Computed values

DFT (r2SCAN) run on Ca3MoO6 (No. 146) finished: heat of formation = -2.91 eV per atom
r²SCAN+rVV10 run on Zn4AuCu (No. 123), lattice fixed to that of Pd4AuCu finished: density of states within about 0.2 eV of the Fermi energy = 0.217 states/eV per atom
hybrid DFT (HSE06) run on BaRuCoAs2 (No. 119) finished: V/N = 20.2 Å³/atom
DFT-PBEsol run on Cs2AlVTe4 (C2) finished: K_0 = 12 GPa
PET-OMat-S (machine-learned potential) run on ordered Mg0.5Cd0.5Se0.5Te0.5 (No. 160) finished: heat of formation = -0.80 eV per atom
WC run on Ca2CuO3 (No. 71), biaxially strained by +2% in the (100) plane finished: density of states within about 0.2 eV of the Fermi energy = 0.123 states/eV per atom
r²SCAN-L run on Mn2GaSi (Cmmm) finished: net spin moment = 1.05 μB per atom
MACE-MPA-0+D3(BJ) (machine-learned potential) run on ZnBiI (No. 63), +0.8% uniaxial strain parallel to [001] (remark: without LO-TO splitting) finished: top zone-centre optical mode = 170 cm⁻¹